Calculated properties

Within CCSD(T)//ωB97X-D3(BJ), the gas-phase dissociative ionization e⁻ + GaF3(NHMe2) → GaF3⁺ + HNMe2 + 2 e⁻ (remark: not checked against measurements) is found to have a thermochemical threshold E_th(0 K) of 16.09 eV.

The Ru(i) defect in diamond (carbon) (minimum-energy geometry along the jump path) was studied in r²SCAN (remark: a rival form or path lies close; this method missed its lab check), where its algebraically smallest eigenvalue of P_ij, the elastic dipole tensor, in the 0 charge state (positive if the crystal expands) equals 44.7 eV, its second-largest principal component of the elastic dipole tensor for charge state 0 (positive if the defect expands the lattice) equals 49.3 eV and its maximum eigenvalue of the elastic dipole tensor P_ij for q = 0 (positive = expansive) equals 96.0 eV.

the reaction Ir(MeCp)(cod)* → Ir(cod)* + (MeCp)* on Ir(111) precovered with 1.2 (MeCp) per nm² (1.61 nm² cell, cod: 1,5-cyclooctadiene) was studied in harmonic transition-state theory on RPBE//rev-vdW-DF2 (remark: the path may rise further; only an estimate, as no saddle converged; may be too fast, as any rise to the separated fragments isn't counted; the reactant is unbound in this method, so this means little), where its decadic logarithm of the forward rate coefficient in s⁻¹ at 200 °C equals -8.7, its decadic logarithm of the forward rate coefficient in s⁻¹ at 300 °C equals -5.0 and its decadic logarithm of the forward rate coefficient in s⁻¹ at 400 °C equals -2.4.

Within HSE06, the (Nb(Hf)–Si(Hf)) defect complex in monoclinic hafnia (total magnetic moment 1 μB for q = +2 and 0 μB for q = +1) (remark: the same atoms are lower as another defect; such values missed their lab check) is found to have an effective phonon energy at charge +2, +2/+1 configuration coordinate of 28 meV, a lattice relaxation energy in charge state +1, starting from the relaxed structure of charge state +2 of 1.53 eV, a mean number of phonons emitted (Huang–Rhys factor) on relaxing in charge state +1 from the charge +2 geometry of 43, an effective phonon energy at charge +1, +2/+1 configuration coordinate of 32 meV and a PL band width W(0 K) for electron capture by the +2 state of 0.62 eV.

a 4-layer stack of WSi2N4 in AbBcBbA BcCaCcB CaAbAaC BcCaCcB stacking (stacking order: bottom → top, anions: uppercase) was studied in HSE06-D3(BJ) on r²SCAN+rVV10 geometries (remark: not checked against measurements), where its out-of-plane potential difference (top minus bottom, in vacuum) equals 129.9 mV and its vertical 2D polarization (up is positive) equals 1.15 pC/m.

The Hf(Nb) defect in niobium metal (Nb) (Im-3m, no. 229) was studied in r²SCAN (remark: not checked against measurements), where its solution energy of Hf relative to bulk Hf equals 0.25 eV.

Within r²SCAN, polar orthorhombic (Pca21) Hf0.5Zr0.5O2 with Sn on 6.25% of the cation sites ((111) film at +2% biaxial strain, one quasi-random Hf15Zr15Sn2O64 cell, uniform polarization reversal with the polar and spacer layers swapping roles) (remark: not checked against measurements; another path to the same state is lower) is found to have an energy barrier to polarisation reversal, ΔE_b of 27.9 meV per formula unit.

C on Al's site next to a vacancy of Al in alpha-Al2O3 (R-3c) (charge +2, spin 2, about C1 symmetry, nucleus: C with 3 O at 1.28 to 1.29 Å, part of the defect, 6.86 Å from the atom with the most spin) was studied in HSE06 (remark: the ground state is unsure), where its ¹³C Fermi contact term a equals 0.01 MHz, its anisotropic ¹³C HFC A_aniso (A∥ = A_iso + 2A_aniso) equals 0.23 MHz and its site spin magnetisation (Voronoi-cell integration) equals 0.000 electrons.

Within r²SCAN+rVV10, the etch step (*O)3SiF + HF(g) → (*O)2SiF2 + *OH (HF breaking the Si-O back bond) on α-quartz SiO2(10-10) at 7.6 vicinal silanol groups/nm² (lateral cell size: 1.31 nm²) is found to have a change in the slab's outward dipole per simulation cell from the unreacted surface to the products before desorption of -0.16 e Å.

Within r²SCAN on HSE06 geometries, Ti on Mg's site next to a vacancy of O in MgO (Fm-3m) (charge 0, spin 1, about C4v symmetry) is found to have an integrated spin density summed over all Mg sites of 0.15 electrons, an integrated spin density summed over all O sites of 0.22 electrons and an integrated spin density summed over all Ti sites of 1.63 electrons.

a shorted capacitor of polar (Pca21) Hf0.5Zr0.5O2 (001) between Si-ended CoSi2(001) electrodes (8 cation planes thick, ordered alloy, fluorite-type CoSi2 strained to fit the film, abrupt single-domain model, polarization counted from cubic fluorite, with 1/2 O removed and 1/2 F added for each outermost cation at its top interface, at the top electrode) was studied in r²SCAN+rVV10 (remark: this method missed its lab check; the electrode is strained by up to 5.1%; includes any change in the interface's bonding), where its Φ_n(P away from electrode) − Φ_n(P toward electrode) equals -0.68 eV and its effective charge-screening length l_eff equals -0.052 Å.

A surface O atom (bonded to 3 Mo, and to Si of the adsorbate; 0.2 Å above the adsorbate-free surface's top heavy atom) beside reacted SiH2(NEt2)2 (split into C8H21N2Si (on O) and H (on Mo)) on half-monolayer (2×1) phase of O in triply coordinated sites on Mo(110) (adsorbed at a surface density of 0.55 × 10¹⁴ per cm²) was studied in PBEsol ΔSCF on r²SCAN+rVV10 geometries (remark: its lab check passed, but had no case like this; other products may be lower), where its O 1s BE (vs. E_F, one-point calibration to experiment) equals 531.52 eV.

Within r²SCAN ΔSCF, an O atom (bonded to 3 Hf at 2.09 to 2.16 Å and 1 Ti at 2.32 Å; bonded to the added Ti; 4.3 Å into the monoclinic HfO2(010) from the electrode's outer plane) at Ti on Hf's site (3.2 Å into the monoclinic HfO2(010) from the electrode's outer plane) in a stack of monoclinic HfO2(010) between Mo(110) electrodes with 5.6 more O per nm² (remark: atoms' shifts narrowly missed their lab check; one small model of the interface; the oxide's binding energies are probably too high) is found to have a Fermi-level-referenced O 1s binding energy (calibrated with one measured line) of 530.87 eV.

Within ωB97M-V/C-PCM//B3LYP-D4, Si-Si scission by HF(aq) (Si model cluster: SiH(SiH3)2-SiH3) (4 extra explicit H2O, [etchant] = 1 M, direct, adduct-free alternative to the lowest pathway found) (remark: this method missed its lab check) is found to have a Gibbs free energy barrier at 25 °C (largest rise from the reactants or any preceding minimum) of 133.7 kJ/mol.

Within r²SCAN+rVV10//rev-vdW-DF2, the surface step Al(N(CH3)2)Br* → AlBr* + N(CH3)2* on ZrAl3(110) (D023 structure, Al-terminated) (remark: this method puts whole depositions too far uphill) is found to have a ΔE_rxn (species adsorbed separately) of 0.10 eV.

An O atom (bonded to 3 Ga; 2.89 Å from the defect) at an O vacancy (charge +2; the missing O was bonded to 2 Ga and 1 Zn; nearest metals Zn at 2.4 Å, Ga at 2.5 Å, Ga at 2.8 Å, Ga at 2.9 Å and Zn at 3.3 Å) in amorphous Ga-Zn oxide (Ga:Zn = 2:1) was studied in r²SCAN (remark: such values missed their lab check; a learned potential made the glass), where its ¹⁷O QCC (C_Q) equals 4.75 MHz and its EFG asymmetry parameter η equals 0.45.